DFT results

PBEsol gives Ga3Al2P4As in R3m, no. 160 a volume of 20.7 Å³/atom.